With rev-vdW-DF2, we obtain for Zr(C$_2$H$_4$)F$_3$ on the Al-terminated (110) surface of D0₂₃ ZrAl$_3$ a nearest surface Al distance from adsorbate Zr of 2.86 Å, a shortest Zr(adsorbate)–Zr(surface) bond length of 2.91 Å, a nearest surface Al distance from adsorbate C of 2.06 Å, a nearest surface Al distance from adsorbate F of 1.90 Å, an intramolecular Zr–C bond length of the adsorbed species of 2.51 Å and an internal C-C bond length of the adsorbate of 1.54 Å.